Simulation summary

Ru-Rh compound RuRh3 (I4/mmm, tetragonal) by r²SCAN → length of lattice vector a 3.790 angstrom, cell length c 15.22 angstrom, volumetric mass density 12.46 g cm⁻³, average distance from each atom to its closest neighbor 2.661 angstrom, minimum nearest-neighbour distance 2.660 angstrom
Mg-Ir-Cu compound Mg3IrCu2 (P-3m1, trigonal) by HSE → average DOS within approximately ±0.4 eV of the Fermi level 0.288 states/eV per atom
MnRuIr4 (P2/m) by GGA-PBEsol → average DOS within approximately ±0.4 eV of the Fermi level 0.939 states/eV per atom, electron spin polarization in an energy window around EF 6.97 %, maximum local spin moment 1.733 μ_B, MnIr5–MnRu5 mixing energy (P2/m endmembers as reference) -24.16 meV per atom
strontium iridium cobalt boride SrIrCoB2 (I-4m2, tetragonal), (100) surface, t_film = 3.7 Å by LDA (remark: doubtful: it includes the strain energy of another functional's geometry) → surface energy σ 2.06 J m⁻²